Computed values

[rev-vdW-DF2] yttrium(III) telluride (Y2Te3) (#10): mass density = 5.43 g/cm³, decomposition energy (negative if stable) = 49 meV/atom